DFT results

1. CuBSSe (I2₁2₁2₁, #24): HSE03+SOC conduction-band effective mass 0.40 m0